SCAN run on MnPd2O6 (P-31m) finished: total magnetic moment per atom = 0.3 μ_B/atom